- CdHgZn2Te4 in R3m: SevenNet-0 (machine-learned potential) (remark: without LO-TO splitting) highest phonon wavenumber at q = 0 (without LO–TO splitting) 160 1/cm
- MgV2Te4 in C2/m: MACE-MPA-0 (machine-learned potential) (remark: without LO-TO splitting) highest phonon wavenumber at q = 0 (without LO–TO splitting) 231 1/cm
- Ba2ZnAl in R3m: HSE06 (remark: without LO-TO splitting) highest phonon wavenumber at q = 0 (without LO–TO splitting) 187 1/cm
- Ti2W in I4/mmm: r2SCAN (remark: without LO-TO splitting) highest phonon wavenumber at q = 0 (without LO–TO splitting) 280 1/cm